Computed values

r²SCAN run on B-V2O5 [C2/c], temperature: 900, carriers: electrons, doping: 19 finished: mobility of electrons at 900 K by AMSET along the second-best axis = 1 cm²/(V s), share of polar phonons in the pure crystal's scattering of electrons at 900 K = 99 %, rate at which polar phonons scatter electrons in the pure crystal at 900 K = 425.7 per ps, mobility with 10¹⁹ electrons per cm³ at 900 K by AMSET = 2 cm²/(V s), conductivity with 10¹⁹ electrons per cm³ at 900 K by AMSET = 4 S/cm, peak power factor with electrons at 900 K by AMSET along the best axis = 16.3 μW/(cm K²)